DFT results

AM05 predicts that monoclinic CaSb2 in P2_1/m, No. 11 has a DOS near EF (about ±0.2 eV) of 0.288 states/eV per atom.

r2SCAN gives monoclinic Cd2Rb2SSe2 in C2/m, No. 12 a calculated direct gap Eg,dir of 1.753 eV.

r2SCAN gives orthorhombic Sn3BaTe4 in Cmmm, No. 65 a cell volume per atom of 35.5 A^3/atom.

PBEsol gives orthorhombic AlZn2Sr2 in Immm, No. 71 (remark: without LO-TO splitting) a maximum zone-center phonon frequency (no LO-TO splitting) of 269 1/cm.